Calculated properties

Calculations on diffusion of interstitial S in TaC [Fm3̄m] (in its equilibrium configuration S kicks out a host C atom and occupies its site) with RPBE on rescaled r²SCAN geometries (remark: not checked against measurements; the small cell strains the interstitial, raising its energy; the small cell strains the saddle, raising its energy) yield a migration barrier for diffusion in three dimensions (without zero-point energy) of 2.78 eV and a migration barrier for diffusion in three dimensions (with zero-point energy from r2SCAN) of 2.78 eV.
Calculations on diffusion of interstitial F in MoP [P6̄m2] with r²SCAN+rVV10 on rescaled r²SCAN geometries (remark: not checked against measurements) yield a migration barrier for diffusion in three dimensions (without zero-point energy) of 2.66 eV and a migration barrier for diffusion in three dimensions (with zero-point energy from r2SCAN) of 2.63 eV.
Calculations on diffusion of interstitial He in WSi₂ [I4/mmm] with PBEsol on rescaled r²SCAN geometries (remark: not checked against measurements) yield a migration barrier for diffusion in three dimensions (without zero-point energy) of 1.42 eV and a migration barrier for diffusion in three dimensions (with zero-point energy from r2SCAN) of 1.40 eV.
Calculations on Ar migration by the interstitial mechanism in Ti2N [P42/mnm] with r²SCAN+rVV10 on rescaled r²SCAN geometries (remark: not checked against measurements; in at least one functional the barrier is too small to resolve) yield a migration barrier for diffusion in three dimensions (without zero-point energy) of 2.62 eV and a migration barrier for diffusion in three dimensions (with zero-point energy from r2SCAN) of 2.61 eV.
With RPBE on rescaled r²SCAN geometries, we obtain for diffusion of interstitial Cl in CoSi [P2₁3] (remark: not checked against measurements; the small cell strains the interstitial, raising its energy; the small cell strains the saddle, raising its energy; an unconverged hop may be higher; a lower path may have been missed) a migration barrier for diffusion in three dimensions (without zero-point energy) of 0.57 eV and a migration barrier for diffusion in three dimensions (with zero-point energy from r2SCAN) of 0.55 eV.
With RPBE on rescaled r²SCAN geometries, we obtain for diffusion of interstitial C in Ta [P4₂/mnm] (remark: the same calculation in r2SCAN missed its lab check on diffusivities) a migration barrier for diffusion in three dimensions (without zero-point energy) of 0.98 eV and a migration barrier for diffusion in three dimensions (with zero-point energy from r2SCAN) of 0.96 eV.
Calculations on diffusion of interstitial F in V [Im3̄m] with PBEsol on rescaled r²SCAN geometries (remark: not checked against measurements; run without spin, though r2SCAN would give the crystal moments) yield a migration barrier for diffusion in three dimensions (without zero-point energy) of 0.67 eV and a migration barrier for diffusion in three dimensions (with zero-point energy from r2SCAN) of 0.66 eV.